DFT results

Within BEEF-vdW, Au substituting for Pt (next to 8 Cr and 4 Pt) in Cr5Pt3 [Cmmm] (1 in 12) (remark: doubtful: it includes the strain energy of another functional's geometry) is found to have a substitutional energy of 1.36 eV. Within GGA-PBEsol, an iron atom occupying a titanium lattice site (FeTi) in NiAs-type TiSe (sublattice concentration 1/18) is found to have a substitutional energy of 2.45 eV. Within SevenNet-0 (machine-learned potential), Ge substituting for Ga in AuZn4Ga [P4/mmm] (1 in 4) is found to have a substitutional energy of 0.39 eV. Within r²SCAN, a sulfur atom occupying a phosphorus lattice site (SP) in orthorhombic Ga4NPAs2 [Pmm2] (sublattice concentration 1/4) is found to have a substitutional energy of -0.18 eV. Within PET-OMat-S (machine-learned potential), a selenium atom occupying a carbon lattice site (SeC) in cubic Mg2C [Fm-3m] (sublattice concentration 1/16) is found to have a substitutional energy of -0.96 eV. Within r2SCAN+SOC, an antimony atom occupying a niobium lattice site (SbNb) (site 4 of 4) in trigonal ZrTaNb4N6 [P3m1] (sublattice concentration 1/16) (remark: doubtful: it includes the strain energy of another functional's geometry) is found to have a substitutional energy of 6.79 eV. Within r²SCAN, a substitutional chromium dopant (CrTi) (11-fold site) in omega-Ti (sublattice concentration 1/36) is found to have a substitutional energy of 1.16 eV. A lutetium atom occupying a gadolinium lattice site (Lu_Gd) in tetragonal GdVO4 [I4_1/amd] (sublattice concentration 1/6) was studied in GGA-PBEsol, where its substitutional energy equals 0.23 eV. Within GGA-PBEsol, a copper atom occupying a gold lattice site (CuAu) (site 1 of 3) in rhombohedral Ba3Au4 [R-3] (sublattice concentration 1/16) is found to have a substitutional energy of 1.32 eV. Within r²SCAN, a lead atom occupying a magnesium lattice site (PbMg) in tetragonal Mg2WRh3 [P4/mmm] (sublattice concentration 1/8) is found to have a substitutional energy of 0.54 eV. Se substituting for P (site 3 of 3) in La2Ni4GeP3 [Cmm2] (1 in 9) was studied in r2SCAN+SOC (remark: doubtful: it includes the strain energy of another functional's geometry), where its substitutional energy equals 0.31 eV. Within SOGGA, a calcium atom occupying a lutetium lattice site (CaLu) in hexagonal LuCuSi [P6_3/mmc] (sublattice concentration 1/8) (remark: doubtful: it includes the strain energy of another functional's geometry) is found to have a substitutional energy of 0.92 eV. S substituting for C in hexagonal WC [P-6m2] (1 in 18) was studied in r2SCAN+D3(BJ)+SOC (remark: doubtful: it includes the strain energy of another functional's geometry), where its substitutional energy equals 0.69 eV. O substituting for Se (site 2 of 3) in Cu2CdSiSe4 [Pmn21] (1 in 16) was studied in r²SCAN, where its substitutional energy equals -1.49 eV. A zirconium atom occupying a hafnium lattice site (Zr_Hf) in monoclinic Hf2V2C3 [C2/m] (sublattice concentration 1/10) was studied in r²SCAN, where its substitutional energy equals 0.09 eV. An aluminum atom occupying a lithium lattice site (AlLi) in tetragonal LiNi2P2 [I4/mmm] (sublattice concentration 1/5) was studied in r2SCAN+SOC, where its substitutional energy equals 1.77 eV.